Computed values

With PET-MAD-S 1.6 (machine-learned potential), we obtain for Zr2AuGa3 [R-3m] (+1.2% biaxial strain in the (11-20) plane) an E_strained − E_unstrained of 4.185 meV per atom and a ⟨σ_∥⟩ (tension positive) of 3.182 GPa.
Calculations on Nb6AgAu3 [Amm2] with HSEsol+SOC yield a V/N of 17 Å^3/atom.
Calculations on Zr4Cu3 [I4/mmm] with PET-OMAD-S (machine-learned potential) yield a min. optical phonon freq. at Γ (imag. as negative) of 71.31 cm-1.
Calculations on NaSbV4O12 [P-1] (+1% isotropic strain within the (001) plane) with r2SCAN meta-GGA (remark: doubtful) yield a hole eff. mass (directional harmonic avg.) of 4.548 m_0.
With SCAN, we obtain for KInCl3 [R-3] an E_form of -1.7 eV per atom.
With HISS, we obtain for HfZr2Ni4Ge4 [Immm] a V/N of 15 Å^3/atom.
Calculations on Zr2Nb2CN [P3m1] (same cell size and shape as Ta2Nb2CN) with DFT (PBEsol) yield a DOS near E_F (about ±0.2 eV) of 0.592 states/eV per atom.
Calculations on Zn2VSe4 [I-4] ((001) biaxial strain, ε_∥ = +2.4%, ε_⊥ = 0) with DFT (PBEsol) yield a calculated band gap E_g of 0.0 eV.
Calculations on CdO [Fm-3m] (+2% biaxial strain in the (001) plane, other dimensions held) with r2SCAN meta-GGA yield a DOS near E_F (about ±0.2 eV) of 0.058 states/eV per atom, an E_strained − E_unstrained of 10.00 meV per atom and a ⟨σ_∥⟩ (tension positive) of 5.789 GPa.
With EAM (force field), we obtain for Ta6W5Mo [Immm] a min. optical phonon freq. at Γ (imag. as negative) of 82.09 cm-1.
When unstrained NbCo2Al (Fm-3m) is measured, the saturation moment per atom is 0.338 μB (at 4.2 or 5 K). With vdW-DF2, we obtain for Heusler NbCo2Al (uniaxial [001] strain of -1.5%, laterally clamped) a magnetization M of 0.5 μB/atom.
With SCAN, we obtain for Cd2SnSSe2 [P-3m1] a DOS near E_F (about ±0.2 eV) of 0.072 states/eV per atom.
Calculations on ZrNbN [P4/nmm] with PET-OMat-S (machine-learned potential) yield a G_Hill of 92.77 GPa, a Hill Young's modulus E_H of 240.3 GPa, an elastic stiffness coefficient c11 of 297.7 GPa, an elastic stiffness coefficient c12 of 130.2 GPa, an elastic stiffness coefficient c13 of 141.9 GPa and an elastic stiffness coefficient c33 of 344.0 GPa.
Calculations on SbGaCl6 [C2] with rev-vdW-DF2 yield a hole eff. mass (directional harmonic avg.) of 2.305 m_0 and a median energy of optical excitations of 5.807 eV.
Calculations on Zr3Ir2PdGaAl2 [Amm2] (same cell size and shape as Ti3Ir2PdGaAl2) with DFT (PBEsol) yield a calculated band gap E_g of 0.0 eV.
With r2SCAN meta-GGA, we obtain for KOsAlH6 [P312] a V/N of 11 Å^3/atom.
Calculations on Pd8Ag3 [C2/m] with EAM (force field) yield a G_Hill of 42.24 GPa, a Hill Young's modulus E_H of 117.0 GPa, a Poisson's ratio (Hill) of 0.385, a longitudinal acoustic velocity (polycrystalline average) of 4.399 km/s, a speed of sound (shear waves, polycrystal) of 1.903 km/s and a Debye temperature from elastic wave velocities of 258.3 K.
Calculations on Bi-IV [Cmce] (-0.75% isotropic strain within the (010) plane) with DFT-LDA yield a DOS near E_F (about ±0.2 eV) of 0.545 states/eV per atom.
Calculations on AuAlTiSe4 [I-4] (same cell size and shape as AgAlTiSe4) with HSE06 hybrid DFT yield an average nearest-neighbor distance ⟨d_NN⟩ of 2.434 angstrom and a mean Au-site bond distance (CN = 4) of 2.634 angstrom.
With PET-OMat-S (machine-learned potential), we obtain for ScMnSi [Pnma] (remark: without LO-TO splitting) a highest phonon wavenumber at q = 0 (without LO–TO splitting) of 374 cm-1.
With r2SCAN meta-GGA, we obtain for Hf6VSb2 [P-62m] (at a pressure of 6 GPa) a relative volume change of -4.418 %.
Calculations on CaAg2GeO4 [I222] with r2SCAN meta-GGA yield a density of 5.760 g cm⁻³, an average nearest-neighbor distance ⟨d_NN⟩ of 1.988 angstrom, a lattice constant a of 6.069 angstrom, a b lattice parameter of 6.105 angstrom, a c-axis length of 6.107 angstrom and a mean Ca-site bond distance (CN = 4) of 2.384 angstrom.
Calculations on Hg2Zn2STe3 [Pmmm] with optB88-vdW yield a DOS near E_F (about ±0.2 eV) of 0.367 states/eV per atom.
With HSE06+D3(BJ), we obtain for C6H6N2O2Te [P-1] (+1% isotropic strain within the (001) plane) a calculated minimum direct band gap of 3.069 eV and a hole eff. mass (directional harmonic avg.) of 2.128 m_0.
Calculations on ordered Al0.625Ga0.375N [C222] (+0.75% [100] uniaxial strain) with HSE06 hybrid DFT (remark: doubtful) yield a hole eff. mass (directional harmonic avg.) of 0.739 m_0.
With DFT-LDA, we obtain for α-PbO2-type GeO2 [Pbcn] (-2% biaxial strain in the (010) plane) an E_strained − E_unstrained of 10.51 meV per atom and a ⟨σ_∥⟩ (tension positive) of -9.256 GPa.
Calculations on CdSbTe2Cl [C2/m] with r²SCAN+D3(BJ)-ATM yield a V/N of 31 Å^3/atom.
Calculations on MnPd5As [P4/mmm] (120° spiral magnetic order) with DFT (PBEsol) yield an average nearest-neighbor distance ⟨d_NN⟩ of 2.554 angstrom.
Calculations on SrSbAsO6 [P312] with DFT (PBEsol) yield an E_form of -1.9 eV per atom.
With r2SCAN meta-GGA, we obtain for MnPt7Si2 [I4/mmm] (-2% [001] uniaxial strain) a calculated band gap E_g of 0.0 eV.
Calculations on sudovikovite (PtSe2) (+1.5% isotropic strain within the (0001) plane) with DFT-LDA (remark: without LO-TO splitting) yield a highest phonon wavenumber at q = 0 (without LO–TO splitting) of 217 cm-1.
With r²SCAN-L, we obtain for TaRhCoPt [Pmmm] (-1% uniaxial strain along [001]) a magnetization M of 0.2 μB/atom.